DFT results

antiperovskite Er$_{3}$TlC (space group Pm$\bar{3}$m, no. 221) by GGA-PBEsol (remark: 4f moments left out) -> net magnetization 0.00 μB/atom
sodium manganese chloride (Na$_{3}$Mn$_{2}$Cl$_{8}$) (space group P$\bar{1}$, no. 2) by r2SCAN+U+rVV10 (remark: the magnetic order is undecided) -> net magnetization 0.69 μB/atom